First-principles data

compound; symmetry; method; result
Nb2WCN2; Amm2; GGA-PBEsol; ΘD (elastic) 698.2 K
ordered CaAuAs0.5Sb0.5; P3m1; HSE06; average volume per atom 24.0 Å^3/atom